Simulation summary

Within r2SCAN+U, hexagonal CuFeO2 is found to have a shear modulus of 50 GPa and a Young's modulus of 136 GPa.

Hg2MnF6 [P-1] was studied in r2SCAN+U+rVV10, where its volume equals 14.9 Å³ per atom.

Gd2SnO5 [Cm, #8] was studied in r2SCAN+rVV10 (remark: the magnetic order is undecided), where its largest atomic moment equals 6.86 μB, its magnetisation equals 0.00 T and its lead of parallel spins over the best other order equals -2 meV per magnetic atom.

Within r2SCAN+U, CuCoInO4 [Cm] is found to have a volume of 11.5 Å³ per atom.

Within HSE06 fit to orders, HfVO3 [R3c, #161] (transition: Néel) is found to have a mean-field Néel temperature by the fit to orders in HSE06 of 126 K, a Curie-Weiss temperature by the fit to orders in HSE06 of -162 K, a magnon bandwidth by the fit to orders in HSE06 of 22 meV and a magnon speed by the fit to orders in HSE06 of 8.0 km/s.

Within a test of r2SCAN+U's magnetic order (no splitting calculated), Mn2NbO6 [P42nm, #102] is found to have a mean altermagnetic splitting in HSE06 of 0.000 eV.

S6O18 [R-3] was studied in r2SCAN+D4, where its lattice energy equals 125.9 kJ/mol.

Within r²SCAN, HgZn2O3 [C2/c, #15] is found to have a formation energy of -1.18 eV per atom.

As measured, Ti2O3 (R-3c) has a bulk modulus of 207.6 GPa (adiabatic). Within r2SCAN+U, Ti2O3 [Fddd] is found to have a bulk modulus of 150 GPa.

Sn3VO5 [P1, #1] was studied in r2SCAN+U+rVV10, where its formation energy equals -1.69 eV per atom.

Within r²SCAN, Ba3Zn3N4 [Pnna, #52] is found to have a formation energy of -0.35 eV per atom.

Within r²SCAN, the (211) surface of Nb12Mn3Sn [Fm-3] is found to have a surface energy of 2.31 J/m².

ZnAlN [P3] was studied in r²SCAN, where its density equals 4.86 g/cm³, its energy above competing phases equals 81 meV/atom, its cohesive energy equals 4.29 eV/atom and its states at Fermi level equals 0.12 per eV per atom.

NaRuO3 [Imma, #74] was studied in r²SCAN, where its volume equals 10.8 Å³ per atom.

Fe12ThO20 [F23, #196] was studied in r2SCAN+U, where its density equals 4.19 g/cm³ and its energy above competing phases equals 216 meV/atom.

Within r2SCAN+U+rVV10, AuCrF7 [P-1] is found to have a calculated band gap of 1.67 eV.